Calculated properties

r²SCAN predicts that LaAuAl3 in I4mm has an electric field gradient Vzz at La of 6.73 ×10²¹ V/m², a ηQ(La) of 0.00, a magnitude of CQ(La) of 33.5 MHz and a position of the highest-frequency peak in the lanthanum NQR spectrum of 7.19 MHz.